First-principles data

Crystal, Symmetry, Functional, Remark, Result
D022 TaAl3, -, r2SCAN, -, −ΔE for reaction with Mg(s) 0.00 eV per Mg atom; first-stage gravimetric Mg uptake capacity 0.0 %
LuB3, Pmc2_1, r2SCAN, the crystal is unstable, −ΔE for reaction with Mg(s) 0.07 eV per Mg atom